Calculated properties

compound & space group & case & functional & remark & electron effective mass [m_0] & measured \\
\hline
Cs2HfBr5I & I4mm & - & vdW-DF-cx & doubtful & 1.34 & - \\
Ag₂N₂C₂SO & Pm & - & LDA & - & 0.70 & - \\
magnesium manganese oxide (MgMn₂O₈) & P3̄m1 & ultrathin sheet, 1 ML & HSEsol & doubtful & 4.56 & - \\
K₂HSBr & P2₁/m & - & r²SCAN & - & 0.41 & - \\
LiAg3Bi4Zr2O8Se4 & C222 & - & PBEsol & - & 0.22 & - \\
Sr2Bi2O2S3 & C2/m & - & BLYP & - & 0.41 & - \\
ScTeI & Pmmn & ultrathin sheet, 1 ML & rVV10 & doubtful & 0.53 & - \\
K2Sn4SeS7 & P1 & - & r²SCAN & - & 0.78 & - \\
Mg₂Zn₂Se₃Te & Cm & - & MS1 & - & 0.18 & - \\
SnAt2 & P63mc & sheet, 1 layer & rVV10 & - & 0.19 & - \\
Sn₅GeSi₆N₁₆ & P1 & - & HSE06 & - & 0.36 & - \\
cesium zinc indium phosphide (CsZnInP₂) & C2/m & - & MS-PBEl & - & 0.38 & - \\
PtSe₂Br₂ & C2/m & - & rVV10 & doubtful & 0.59 & - \\
LiScPdSn & F-43m & - & HISS+SOC & doubtful & 0.56 & - \\
ScSiSe₃ & R3̄ & ultrathin sheet, thickness of 2 layers & HSE06+D3(BJ) & - & 0.49 & - \\
InS & R-3m & - & OFR2 & - & 0.18 & InS (orthorhombic, Pnnm): electron mass 0.4 m_e \\
gold tantalum selenide (Au₃TaSe₄) & P4̄3m & - & r²SCAN & - & 0.19 & - \\
AlSiTe & R3̄m & - & HISS+SOC & - & 1.02 & - \\
La₂GeI₂ & P3̄m1 & - & r²SCAN+D3(BJ) & - & 0.38 & - \\
lutetium yttrium oxide (LuYO₄) & Cm & - & r²SCAN & doubtful & 4.76 & - \\
Mg₂Ga₂S₂Se₃ & P3̄m1 & ultrathin sheet, thickness of 2 layers & TM & - & 0.14 & - \\
Hf₂ZrS₄Se₂ & Cm & ultrathin sheet, thickness of 2 layers & r²SCAN+rVV10 & doubtful & 0.44 & - \\
ordered Al₀.₄Ga₀.₆P & Imm2 & - & r²SCAN & doubtful & 0.36 & - \\
NaICl₂ & P6₃/mmc & - & HSEsol & - & 0.56 & - \\
Ge₂N₂S & Cmc2₁ & - & PBEsol & - & 0.32 & - \\
rubidium magnesium cadmium phosphide (RbMg₃CdP₃) & Pmm2 & - & r²SCAN & - & 0.39 & - \\
cesium potassium scandium telluride (Cs₃KSc₄Te₈) & Imm2 & - & BLYP & doubtful & 0.70 & - \\
Co₄P₄TeSe₃ & Pc & - & HSEsol & - & 1.13 & - \\
CdAt2 & R-3m & sheet, 4 layers & HSE06+D3 & - & 0.16 & - \\
thallium mercury indium chloride (TlHgInCl₆) & P312 & - & LAK & - & 0.88 & - \\
Al2SeSTe & Cc & - & MS0 & doubtful & 0.48 & - \\
calcium zirconium oxide (Ca₂ZrO₄) & Pbam & - & r²SCAN & - & 0.96 & - \\